Calculated properties

* a-TiO2 with a surface OH coverage of 4.1 per nm², H2O adsorbed on a full inhibitor layer of acetic acid (bound by AcOH + OH* → C2H3O2* + H2O; 4.1 per nm²), 1.46 nm² cell, gas at 10 Pa: transition-state theory on optB88-vdW//r²SCAN+rVV10 (remark: r2SCAN+rVV10 missed its lab check on layers' densities and losses; includes a rearrangement of the surface; one patch of a glass that a learned potential made) log10 of the equilibrium fractional coverage by the intact molecule, ignoring reactions (250 °C) -6.6
* Ru (0001), bare, MoOF4 adsorbed, 1.01 nm² cell, gas at 10 Pa: transition-state theory on r²SCAN+rVV10 (remark: the adsorbed molecule has a nearly broken bond) log10 of the equilibrium fractional coverage by the intact molecule, ignoring reactions (250 °C) 0.0
* amorphous Si3N4 with 4.3 NH2 and 4.3 NH per nm², p-toluidine adsorbed, 1.16 nm² cell, gas at 10 Pa: transition-state theory on HSE06-D3(BJ)//r²SCAN+rVV10 (remark: not checked against measurements; one patch of a glass that a learned potential made; the slab has a lower form) log10 of the equilibrium fractional coverage by the intact molecule, ignoring reactions (250 °C) -5.1
* a-HfO2 with a surface OH coverage of 6.7 per nm², tricarbonyl(trimethylenemethane)ruthenium adsorbed on a full inhibitor layer of acetic acid (bound by AcOH + OH* → C2H3O2* + H2O; 6.7 per nm²), 1.19 nm² cell, gas at 10 Pa: transition-state theory on ωB97M-V//r²SCAN+rVV10 (remark: not checked against measurements; one patch of a glass that a learned potential made; with estimated vibrations) log10 of the equilibrium fractional coverage by the intact molecule, ignoring reactions (250 °C) -7.8
* a-SiO2 with a surface OH coverage of 4.1 per nm², SiH3(NSi2H6) adsorbed, 1.45 nm² cell, gas at 10 Pa: transition-state theory on r²SCAN+rVV10 (remark: not checked against measurements; one patch of a glass that a learned potential made; the slab has a lower form) log10 of the equilibrium fractional coverage by the intact molecule, ignoring reactions (250 °C) -7.5
* Mo (110), bare, bis(acetylacetonato)dioxomolybdenum adsorbed on a full inhibitor layer of acetylacetone (enol) (bound by Hacac → C5H7O2* + ½ H2; 3.3 per nm²), 1.54 nm² cell, gas at 10 Pa: transition-state theory on r²SCAN+rVV10 (remark: not checked against measurements; with estimated vibrations) log10 of the equilibrium fractional coverage by the intact molecule, ignoring reactions (250 °C) -7.0
* bare W(110), MoO2Cl2 adsorbed on a full inhibitor layer of butanethiol (bound by BuSH → C4H9* + S* + ½ H2; 2.7 per nm²), less one molecule per cell,, 1.48 nm² cell, gas at 10 Pa: transition-state theory on r²SCAN+rVV10 (remark: not checked against measurements; with estimated vibrations) log10 of the equilibrium fractional coverage by the intact molecule, ignoring reactions (400 °C) 0.0
* amorphous Al2O3 with 7.2 OH per nm², Mo(CO)6 adsorbed on a full inhibitor layer of benzenethiol (bound by PhSH + OH* → C6H5S* + H2O; 2.7 per nm²), less one molecule per cell,, 1.11 nm² cell, gas at 10 Pa: transition-state theory on rev-vdW-DF2//r²SCAN+rVV10 (remark: not checked against measurements; a better pose may have been missed; one patch of a glass that a learned potential made; the slab has a lower form; with estimated vibrations) log10 of the equilibrium fractional coverage by the intact molecule, ignoring reactions (250 °C) -8.5
* clean C54-TiSi2(001) surface, dicarbonyl(cyclopentadienyl)(ethyl)ruthenium adsorbed, 1.57 nm² cell, gas at 10 Pa: transition-state theory on r²SCAN+rVV10 (remark: not checked against measurements; includes a rearrangement of the surface; the adsorbed molecule has a nearly broken bond; the slab has a lower form) log10 of the equilibrium fractional coverage by the intact molecule, ignoring reactions (250 °C) 0.0
* Cu2O(100) with 5.6 bridging OH/nm² (model of native copper oxide), tetrakis(dimethylamido)hafnium adsorbed on a full inhibitor layer of aniline (bound by aniline + OH* → C6H6N* + H2O; 4.2 per nm²), 1.43 nm² cell, gas at 10 Pa: transition-state theory on rev-vdW-DF2//r²SCAN+rVV10 (remark: not checked against measurements; with estimated vibrations) log10 of the equilibrium fractional coverage by the intact molecule, ignoring reactions (250 °C) -10.2
* hydroxylated m-ZrO2(-111) with 4.5 bridging OH/nm², tetrakis(dimethylamido)hafnium adsorbed on a full inhibitor layer of butanethiol (bound by BuSH + OH* → C4H9S* + H2O; 3.0 per nm²), 1.33 nm² cell, gas at 10 Pa: transition-state theory on ωB97M-V//r²SCAN+rVV10 (remark: not checked against measurements; with estimated vibrations) log10 of the equilibrium fractional coverage by the intact molecule, ignoring reactions (250 °C) -4.8
* bare Cu(111), trimethoxy(phenyl)silane adsorbed, 1.48 nm² cell, gas at 10 Pa: transition-state theory on rev-vdW-DF2//r²SCAN+rVV10 (remark: this method missed its lab check on desorption) log10 of the equilibrium fractional coverage by the intact molecule, ignoring reactions (250 °C) -7.3
* Si(100)-(2×1) surface with one OH and one H per dimer and all OH groups aligned on one side of the row, bis(ethylcyclopentadienyl)ruthenium adsorbed on a full inhibitor layer of (dimethylamino)trimethylsilane (bound by SiMe3(NMe2) + H* → SiC3H9* + C2H7N; 3.4 per nm²), 1.18 nm² cell, gas at 10 Pa: transition-state theory on rev-vdW-DF2//r²SCAN+rVV10 (remark: not checked against measurements; crowded by its periodic images; with estimated vibrations) log10 of the equilibrium fractional coverage by the intact molecule, ignoring reactions (250 °C) -9.4